Q: What does DFT (r2SCAN) give for CuIrMo2Ti4 (P4/mmm, no. 123)?
A: The modulus of elasticity in shear is 82 GPa and the elastic modulus is 215 GPa.